First-principles data

## adsorbate-free W(110), band of the bend of CH bonded to two C and two W (mixed with the bend of CH bonded to two C and W; the 5th highest in wavenumber of 5 such; one mode per cell) at the reacting site after the step RuCp2 → Ru(C5H5)* + C5H5*, computational cell 1.1 nm² in area
DFT (PBEsol) results
remark: such values missed their lab check in r2SCAN+rVV10; the product may have lower forms
harmonic vibrational frequency: 718 1/cm

## planar-constrained hexagonal h-AlN with 8.33% of the cations replaced by Sb, 0 GPa, Al44Sb4N48 quasirandom supercell, single configuration
r2SCAN meta-GGA results
remark: not checked against measurements
lattice constant a: 3.361 Å
cell parameter c: 4.224 Å

## a-Ga-Zn-O (cation ratio Ga:Zn = 5:1), Ga atom (bonded to 5 O; 3.51 Å from the defect) at an O vacancy (charge 0; the missing O was bonded to 3 Ga; nearest metals Ga at 1.5 Å, Ga at 1.6 Å, Ga at 2.3 Å, Ga at 3.4 Å and Ga at 3.4 Å)
LAK on r²SCAN geometries results
remark: such values missed their lab check; a learned potential made the glass
⁷¹Ga quadrupolar coupling constant C_Q: 13.1 MHz

## Ge(110) with H termination away from the reaction site, reaction SnCl3* + H* → SnCl2* + HCl(g) (elimination from an adsorbed fragment; the group's Cl leaves with the other site's H) at two bonded surface atoms (Ge-SnCl3 and Ge-H), slab model with a 1.36 nm² lateral cell
RPBE//r²SCAN+rVV10 results
remark: not checked against measurements; no saddle was found; the path's product lies well above the lowest
barrier height: 1.29 eV

## CH2C(O)CC(CH)O adsorbed on Ir(211) precovered with 3.7 O per nm², 1.09 nm² cell
optB88-vdW//rev-vdW-DF2 results
remark: the same calculation in rev-vdW-DF2 missed its lab check on clean surfaces
formation energy taking CH4(g), H2O(g) and H2(g) as reference states: 6.29 eV
shift in adsorption energy vs. the clean surface (positive if weaker): 1.27 eV

## the reaction HCOOH* → HCO* + OH* on Ru(0001) precovered with 1.9 (MeCp) per nm², 1.59 nm² cell
harmonic transition-state theory on rev-vdW-DF2 results
remark: this method missed its lab check on clean surfaces' barriers
log10 of the rate constant of the forward reaction in s⁻¹ at 200 °C: 9.2
log10 of the rate constant of the forward reaction in s⁻¹ at 300 °C: 9.7
log10 of the rate constant of the forward reaction in s⁻¹ at 400 °C: 10.1

## amorphous InGaZnO_x (In/Ga/Zn molar ratio 2/1/3), O atom (bonded to 4 Zn; 2.46 Å from the defect) at an O vacancy holding one H (charge -1; as H on metal; the missing O was bonded to 2 In and 2 Zn; nearest metals In at 1.4 Å, In at 2.3 Å, Zn at 2.4 Å, Zn at 3.1 Å and Zn at 3.1 Å)
r2SCAN meta-GGA results
remark: not checked against measurements; a learned potential made the glass; it may ionize in a larger cell; metals trap two of the electrons, and in HSE06 such forms are almost never as stable as charge +1; without the cell's charged background, about 0.2 eV higher per unit of positive charge; with the core hole its sign may differ
initial-state O 1s core-level shift (CLS) from the mean O binding energy in the defect-free film: 0.23 eV
initial-state O 1s core-level shift (CLS) from the same atom's binding energy in the pristine structure: -0.23 eV

## in-diffusion of B at Ni-terminated δ-Ni2Si(100), b < a < c, 1.9×10¹⁴ B atoms/cm², inward from the best on-surface site to the best site in the top 2.15 Å
rev-vdW-DF2 + harmonic transition-state theory results
remark: not checked against measurements
rate constant at 200 °C expressed as log₁₀(k/s⁻¹): 5.3
rate constant at 300 °C expressed as log₁₀(k/s⁻¹): 6.6
rate constant at 400 °C expressed as log₁₀(k/s⁻¹): 7.5

## HfZrO4 (space group Pc), interstitial O, net spin 0 μB at charge +2 and 1 μB at charge +1, in a metastable form at charge +2
DD-r²SCAN results
remark: one charge is never the lowest (negative U); one vibration describes it poorly; such values missed their lab check
effective vibrational energy ħΩ of the charge +2 state along the +2/+1 configuration coordinate: 59 meV
mean number of phonons emitted (Huang–Rhys factor) on relaxing in charge state +1 from the charge +2 geometry: 150
effective vibrational energy ħΩ of the charge +1 state along the +2/+1 configuration coordinate: 29 meV
PL band width W(0 K) for electron capture by the +2 state: 1.02 eV

## amorphous InGaZnO_x (In/Ga/Zn molar ratio 3/1/1), O atom (bonded to 2 In, 1 Ga and 1 Zn; to 1 In, 1 Ga and 1 Zn without the defect; 2.88 Å from the defect) at an O vacancy (charge +2; the missing O was bonded to 2 In and 2 Zn; nearest metals In at 2.0 Å, In at 2.2 Å, Zn at 2.6 Å, Zn at 2.9 Å and Zn at 3.1 Å)
LAK on r²SCAN geometries results
remark: such values missed their lab check; a learned potential made the glass; includes a lasting rearrangement of the glass
oxygen-17 quadrupolar coupling C_Q: 4.11 MHz

## rutile (titanium(IV) oxide), substitutional Co on the Ti site, net magnetization 4 μB (q = -1), 3 μB (q = -2)
HSE06 hybrid DFT results
remark: the spin is unsure; depends on the cell's size; the host also self-traps holes; such energies were too low in their lab check
vertical PL energy, valence band hole captured by the defect at q = -2: 0.51 eV
vertical optical ionization energy, hole to the valence band, initial charge state -1: 2.12 eV

## GaP (gallium monophosphide) (space group F-43m), sheared along [1-10] on (111), cell otherwise free to relax
RPBE results
remark: the same calculation in r2SCAN missed its lab check
theoretical strength in shear τth (first local maximum of the Cauchy stress): 8.13 GPa